Hf2TeSe6 (space group P-31m) was studied in r2SCAN+D3(BJ), where its atomic volume equals 26 Å³ per atom.